Simulation summary

| Compound | Symmetry | System | Functional | Remark | Result |
|---|---|---|---|---|---|
| bixbyite yttria | - | Na(i) migration, q=+1 | RPA+ on HSE06's orbitals | this method missed its lab check | migration barrier (in all three dimensions) 1.13 eV |
| VNbGaC | P6_3/mmc, hexagonal | disordered solid solution | r²SCAN | - | mixing energy 33.4 meV/atom; interaction parameter 0.267 eV per shared site; density 7.11 g/cm³; volume above Vegard's law 0.8 % |
| rhombohedral BaAl2O(BO3)2 | R32, rhombohedral | Si incorporated on the B sublattice | r²SCAN with HSE06 band edges | - | zero phonon line (hole capture at charge 0) 3.21 eV; relaxation energy (hole capture at charge 0) 2.00 eV; mean phonon energy (hole capture at charge 0) 58 meV; classical barrier to nonradiative capture (hole capture at charge 0) 0.19 eV; emission peak if radiative (hole capture at charge 0) 1.22 eV; emission width at 300 K (hole capture at charge 0) 0.89 eV |
| BiIn3S4 | Cc | S vacancy, site 4a at 0.37 0.22 0.07, in the growth that favours it most | r²SCAN+rVV10 with HSE06 band edges | further charges may be stable | formation energy with Fermi level in mid gap -0.08 eV |
| CaxSr1−xRh2Ge2 (x = 0.25) | I4/mmm, tetragonal | disordered solid solution | r²SCAN | - | mixing energy 3.1 meV/atom; interaction parameter 0.083 eV per shared site; density 7.56 g/cm³; volume above Vegard's law -0.1 % |
| α-aluminum oxide | - | Ge incorporated on the Al sublattice adjacent to C incorporated on the Al sublattice | r²SCAN | C_Al–Ge_Al(-3) has rearranged away from the named sites; the host may rearrange around C_Al–Ge_Al(-3); C_Al–Ge_Al(-4) can rearrange into a lower defect; C_Al–Ge_Al(-4) has rearranged away from the named sites; the host may rearrange around C_Al–Ge_Al(-4); C_Al–Ge_Al(-4) may not be converged | transition level above valence band (-3/-4) 5.96 eV |
| BaRhIn2 | Cmcm | (100) surface, ending in BaRhIn2 over BaRhIn2 | r²SCAN | - | tensile surface stress averaged over directions 0.6 N/m |
| tetragonal LuFe2Si2 | I4/mmm, tetragonal | (101) facet, outermost layer Fe, subsurface Si | r²SCAN | - | work function 4.43 eV |